DFT results

clean NiAl(110), surface Al atom (bonded to 6 Ni and 3 Al, and to F of the adsorbate; 0.1 Å above the adsorbate-free surface's top heavy atom) beside reacted ClF3 (split into Cl (on Al and Ni) and 3 × F (on Al)), at a coverage of 1.08/nm² by PBEsol ΔSCF on r²SCAN+rVV10 geometries (remark: its lab check passed, but had no case like this; its calibration, in a metal, may not carry over; other products may be lower) => core-level Al 2p3/2 binding energy (from the Fermi level, calibrated to one measured line) 72.91 eV